Simulation summary

TiSi₂ (space group #70), (011) surface plane, C54 structure, axes b < a < c, 16.7 Å slab, relaxed in the 1×1 cell, cut between atomic planes 2.08 Å apart, with Ti and Si outermost on both sides, for the outermost Si atom by DFT (r2SCAN) (remark: r2SCAN probably overstates the clean faces' magnetism) => atomic displacement along the outward surface normal from the bulk-truncated position -0.06 Å, in-plane displacement from the bulk position 0.16 Å, Bader charge -0.76 e, nearest Si–Ti separation 2.506 Å
alpha-Al2O3 (space group R-3c), interstitial N, charge +2, spin 1/2, about C1 symmetry, nucleus: Al with 6 O at 1.81 to 2.03 Å, 2.55 Å from the atom with the most spin by PBEsol on HSE06 geometries (remark: a lower, rearranged state exists; the isotropic part lacks core polarization) => isotropic component of the aluminum-27 hyperfine interaction 32.9 MHz, axial hyperfine coupling constant b of ²⁷Al with A∥ = a + 2b 2.86 MHz
the CsCl-type NiAl(110) / 6.9 Cl atoms per nm² / CsCl-type NiAl(110) junction, listed from the bottom up, close-packed rows parallel by DFT (r2SCAN) (remark: this method missed its lab check; an idealized interface; a small or negative work is unsure) => work of separation for the easiest cleavage plane 0.07 J/m²
InGaZnO4 (space group P2/m), Sn on Ga's site next to interstitial H, with its cations ordered, net spin 1 μB at charge +1 and 0 μB at charge 0, in a metastable form at charge +1 by hybrid DFT (HSE06) (remark: one charge is never the lowest (negative U); the pair isn't bound at some charges; such energies were too low in their lab check) => photon energy of vertical emission on electron capture at charge +1, if radiative 0.14 eV, vertical electron photoionization energy of the defect in charge state 0 2.86 eV, vertical emission energy for radiative capture of a hole by the defect in charge state 0 0.16 eV, vertical photoionization energy for hole emission from charge state +1 2.88 eV
amorphous indium-zinc oxide (1:3 In:Zn), O atom (neighbours Zn at 2.04 Å (which has 4 O), Zn at 2.04 Å (5 O), In at 2.11 Å (6 O), In at 2.21 Å (6 O)), pristine, quenched model 2, 1 eV broadening, energies calibrated against the measured ZnO peak by r2SCAN with a full core hole (remark: such values missed their lab check; a learned potential made the glass) => O K-edge absorption onset at a cross section of 0.25 Mb 531.77 eV, centre of gravity of the oxygen K-edge X-ray absorption spectrum over 528–548 eV 538.18 eV, photon energy of the 1st of 2 absorption maxima at the oxygen K edge 533.9 eV, O K-edge absorption peak energy (2nd of 2 peaks) 538.5 eV
wurtzite AlN (space group #186), Ti_Al defect, charge state +1, free-carrier scattering neglected, directionally averaged by PBEsol (partly with r2SCAN force constants) + T-matrix and Boltzmann transport (remark: the same calculation in r2SCAN missed its lab check on dopants that give free carriers; the defect's scattering is probably a little low) => lattice thermal conductivity (LTC) with 1 × 10^17 defects/cm^3 at T = 300 K 312 W/(m K), lattice thermal conductivity at 300 K for a defect concentration of 1 × 10¹⁸ cm⁻³ 310 W/(m K), lattice thermal conductivity (LTC) with 1 × 10^19 defects/cm^3 at T = 300 K 293 W/(m K), κL at 300 K with 1 × 10²⁰ defects/cm³ 210 W/(m K), lattice thermal conductivity κL (300 K, 1e21 defects/cm³) 88.4 W/(m K)
adsorbed CH₃C(O)CC(CH₂)O on Mo(110) by rev-vdW-DF2 => shortest adsorbate-to-substrate C–Mo bond distance 2.15 Å, shortest adsorbate-to-substrate O–Mo bond distance 2.13 Å, max. C-C bond length (adsorbate) 1.50 Å, d_max(C-O) within the adsorbate 1.40 Å
non-crystalline silicon oxycarbide containing 9 atom % C but no H (simulation cell Si₄₂C₁₀O₆₄), one H2 molecule, in the ring of 12 Si, 1 C and 11 O forming one cell's limiting constriction, whose centre lies 2.84 Å from the nearest atom of the undistorted network, shortest contact 2.49 Å for H···O by PBE0-D3(BJ) on r2SCAN+rVV10 geometries (remark: not checked against measurements; the glass is a bond-switching model) => overall permeation barrier along the optimal minimum-energy path (MEP) through the glass, referenced to the isolated gas species -0.09 eV, activation energy for diffusion, from the most stable site to the top of the easiest path through the glass 0.06 eV
4H-SiC (space group P63mc), interstitial O, net spin 1 μB at charge +1 and 0 μB at charge 0, in a metastable form at charge 0 by DFT (r2SCAN) (remark: such energies were too low in their lab check) => photon energy of vertical emission on electron capture at charge +1, if radiative 1.02 eV, vertical photoionization energy for hole emission from charge state +1 1.59 eV
gaseous TaHF, name: fluorohydridotantalum by ωB97M-V//ωB97X-D3(BJ) (remark: not checked against measurements; a ground state's spin is unsure) => vertical ionization energy 7.84 eV, first adiabatic ionization energy 7.51 eV, EA_v 1.09 eV, AEA 1.17 eV
hydroxylated wurtzite ZnO(0001) (5.6 bridging OH/nm²) with 5.5 OH/nm² exchanged for Cl, reaction OH(surface) + HCl(g) → Cl(surface) + H2O(g), cell area 1.08 nm² by HSE06//r2SCAN+rVV10 (remark: not checked against measurements; the polar slab has an unscreened field) => mean energy change of the reaction on going from zero to this coverage -0.95 eV, mean energy change of the reaction on going from 3.7 nm⁻² to this coverage -0.67 eV
Ru (space group #194), cleavage along a (0001) plane decorated with B interstitials, boron sheet concentration 3.95/nm², equivalent to 1 in every 4 primitive planar cells, neutral supercell, split at an interlayer distance of 2.13 Å by DFT (r2SCAN) (remark: not checked against measurements) => change in relaxed work of separation per B atom (bulk-to-surface segregation energy, negative if embrittling) -1.17 eV, change in relaxed work of separation ΔW_sep/W_sep,0 relative to the pure crystal -12.9 %, energy per unit cross-sectional area to cleave into two relaxed surfaces 5.00 J/m²